Simulation summary

- Au6In2Ge (C2/m): DFT-r2SCAN (remark: without LO-TO splitting) highest phonon wavenumber at q = 0 (without LO–TO splitting) 155 cm⁻¹
- TiAgSi2 (P4/nmm, No. 129): DFT-PBEsol (remark: without LO-TO splitting) highest phonon wavenumber at q = 0 (without LO–TO splitting) 322 cm⁻¹